Calculated properties

InGaZnO4 in #10, Co replacing Ga (CoGa), with its cations ordered, in its lowest form at each charge; DD-r2SCAN (remark: the spin is unsure; the supercell may bias an open shell's anisotropy; not checked against measurements); lowest eigenvalue of the elastic dipole tensor in charge state +1, with the Fermi level at the VBM (positive for lattice expansion) -0.9 eV; second-largest principal value of the elastic dipole tensor P_ij at q = +1 with the Fermi level at the valence band edge (positive sign for expansion) -0.5 eV; elastic dipole tensor, max. principal value (q = +1, E_F at VBM, > 0 for expansion) 1.0 eV
HfO2 in #29, defect pair of C replacing O and Ti replacing Hf (CO–TiHf), in its lowest form at each charge; HSE06 (remark: the pair may not be bound; the supercell may bias an open shell's anisotropy; not checked against measurements); lowest eigenvalue of the elastic dipole tensor in charge state -3, with the Fermi level at the VBM (positive for lattice expansion) 7.3 eV; second-largest principal value of the elastic dipole tensor P_ij at q = -3 with the Fermi level at the valence band edge (positive sign for expansion) 17.4 eV; elastic dipole tensor, max. principal value (q = -3, E_F at VBM, > 0 for expansion) 21.5 eV
m-ZrO2, Se replacing O (SeO), in its lowest form at each charge; DD-r2SCAN (remark: not checked against measurements); P_min (q = 0), lowest principal value of the elastic dipole tensor P_ij (P > 0 for expansion) -2.6 eV; P_2 (q = 0), elastic dipole tensor eigenvalue with P_1 ≤ P_2 ≤ P_3 (positive for expansion) 10.1 eV; largest eigenvalue of the defect force-dipole tensor at charge 0 (positive when the defect expands the lattice) 28.2 eV
4H-SiC, C vacancy (VC), in its lowest form at each charge; HSE06 (remark: not checked against measurements); lowest eigenvalue of the elastic dipole tensor in charge state +1, with the Fermi level at the VBM (positive for lattice expansion) -5.8 eV; second-largest principal value of the elastic dipole tensor P_ij at q = +1 with the Fermi level at the valence band edge (positive sign for expansion) -5.7 eV; elastic dipole tensor, max. principal value (q = +1, E_F at VBM, > 0 for expansion) 6.0 eV